| Formula | Case | Theory | Remark | Oxygen-17 quadrupolar coupling C_Q [MHz] | η (EFG) |
|---|---|---|---|---|---|
| amorphous InGaZnO4 (cooled at 270 K/ps) | O atom (bonded to 1 Ga and 3 Zn; 3.47 Å from the defect) at interstitial H (charge -1; as a hydroxyl; nearest metals Zn at 2.4 Å, Ga at 2.4 Å, Ga at 2.5 Å, In at 2.7 Å and Zn at 2.7 Å) | r²SCAN | such values missed their lab check; a learned potential made the glass; the structure isn't a minimum in HSE06; it may ionize in a larger cell; metals trap two of the electrons, and in HSE06 such forms are almost never as stable as charge +1 | 2.08 | 0.56 |